Computed values

According to hybrid DFT (HSE06), a nickel atom occupying a boron lattice site in cubic BP has a distance from the Ni atom to its nearest neighbour, P (charge +1) of 2.07 Å, a displacement of the Ni atom from the lattice site (charge +1) of 0.26 Å, a distance from the Ni atom to its nearest neighbour, P (charge 0) of 2.09 Å, a displacement of the Ni atom from the lattice site (charge 0) of 0.18 Å, a distance from the Ni atom to its nearest neighbour, P (charge -1) of 2.09 Å and a displacement of the Ni atom from the lattice site (charge -1) of 0.16 Å. At the hybrid DFT (HSE06) level, Ni on Al's site in zinc-blende AlP [F-43m] shows a distance from the Ni atom to its nearest neighbour, P (charge 0) of 2.30 Å, a displacement of the Ni atom from the lattice site (charge 0) of 0.05 Å, a distance from the Ni atom to its nearest neighbour, P (charge -1) of 2.31 Å and a displacement of the Ni atom from the lattice site (charge -1) of 0.12 Å.